First-principles data

cubic BN [F-43m], Cr_B center, charge -1, spin 2, about Cs symmetry, nucleus: B with 4 N at 1.50 to 1.59 Å, 2.59 Å from the atom with the most spin
functional: HSE06 hybrid DFT
remark: the sign means little, as η is near 1
boron-11 quadrupole coupling constant (QCC): -0.56 MHz
asymmetry of the EFG tensor: 0.91